First-principles data

## Sc2OSeTe in Cm
PBE results
remark: doubtful: it includes the strain energy of another functional's geometry
E_f: -1.96 eV/atom

## CoNi2SO6 in R3
PBE results
remark: doubtful
E_f: -0.62 eV/atom

## PbTiCSn in Pmm2
r²SCAN+rVV10 results
remark: doubtful: it includes the strain energy of another functional's geometry
E_f: 0.34 eV/atom

## CdI2-type vanadium ditelluride
PBE+D3(BJ) results
E_f: -0.29 eV/atom

## SnCu2MgTe4 in I-4
PBEsol results
E_f: -0.26 eV/atom

## La8O8STe3 in P4/mmm
PBEsol results
E_f: -3.10 eV/atom

## Zn2CuO3 in P3m1
vdW-DF-C09 results
E_f: -1.24 eV/atom

## W2Re2SSe7 in P3m1
r²SCAN+D3(BJ) results
E_f: -0.41 eV/atom

## Pb5S3Te2 in I4/mmm
rev-vdW-DF2 results
E_f: -0.55 eV/atom

## ilmenite cadmium metastannate in R-3
SevenNet-l3i5+D3(BJ) (machine-learned potential) results
E_f: -1.51 eV/atom

## Al2BiLaO6 in R32
PBE results
E_f: -2.65 eV/atom

## CdI2-type hafnium diselenide
PET-MAD-S 1.6 (machine-learned potential) results
remark: doubtful: it includes the strain energy of another functional's geometry
E_f: -1.53 eV/atom